compound & case & theory & magnitude of the largest atomic moment opposing the main one, in its PAW sphere [μB] & m_max in the PAW sphere [μB] \\
\hline
one helium atom on suspended defect-free monolayer 1H-MoSe2 & at its equilibrium site within the opening & rev-vdW-DF2 on r²SCAN+rVV10 geometries & 0.59 & 0.59 \\